| Formula | Symmetry | Method | Result |
|---|---|---|---|
| Hf4CN3 | Pm-3m | DFT (r2SCAN) | bare intraband plasma frequency ħω_p 7.54 eV; energy of the lowest-lying plasmon 2.89 eV; width of the transparent window on the high-energy side of the plasmon 0.00 eV; LSPR quality factor −ε′/ε″ (λ = 633 nm) 3.9; solar absorptance at zero transmittance 19 %; luminous transmittance of a 10 nm thick film 67 % |
| Tm2FeC4 | Ibam | DFT (r2SCAN) | bulk modulus B_0 163 GPa |